Computed values

[DFT (r2SCAN)] SrMgAl₂Ge₂ (space group P3̄m1): field gradient Vzz (Ge) = -6.95 ×10²¹ V/m², field gradient's asymmetry (Ge) = 0.00, quadrupole coupling size (Ge) = 32.9 MHz, highest NQR line (Ge) = 5.49 MHz
[DFT (r2SCAN)] Y₃Ni₂Ge₇ (space group Cmmm): mean Bader basin volume (Y) = 15.5 Å³, mean Bader basin volume (Ni) = 14.2 Å³, mean Bader basin volume (Ge) = 20.7 Å³
[r2SCAN+rVV10] BaHf4S8 (space group R-3m): interband ε2 (3 eV) = 9.3, interband ε2 (5 eV) = 2.9
[r2SCAN+U] Mg₃₀CoFeO₃₂ (space group P4/mmm): field gradient Vzz (Co) = 10.7 ×10²¹ V/m², field gradient's asymmetry (Co) = 0.01, quadrupole coupling size (Co) = 109 MHz, highest NQR line (Co) = 23.3 MHz, field gradient Vzz (Fe) = 19.8 ×10²¹ V/m², field gradient's asymmetry (Fe) = 0.08